According to DFT-PBEsol, zinc peroxide in Pa-3 (-3% biaxial strain in the (001) plane) (remark: without LO-TO splitting) has a maximum zone-center phonon frequency (no LO-TO splitting) of 886 cm-1.
According to DFT-r2SCAN, Pb3CdTe4 in Pmmm (remark: without LO-TO splitting) has a maximum zone-center phonon frequency (no LO-TO splitting) of 115 cm-1.
According to SevenNet-0 (machine-learned potential), WPt5 in P-62m (+1% uniaxial strain along [1-100]) (remark: without LO-TO splitting) has a maximum zone-center phonon frequency (no LO-TO splitting) of 126 cm-1.
According to MACE-MPA-0 (machine-learned potential), BeCd4Se3Te2 in Imm2 (remark: without LO-TO splitting) has a maximum zone-center phonon frequency (no LO-TO splitting) of 441 cm-1.